Computed values

Compound & Space group & Functional & Incompressibility [GPa] \\
\hline
SnSeS & P2$_1$/c, no. 14 & r2SCAN+rVV10 & 14 \\
BiPtS & P2$_1$3, no. 198 & DFT-r2SCAN & 105 \\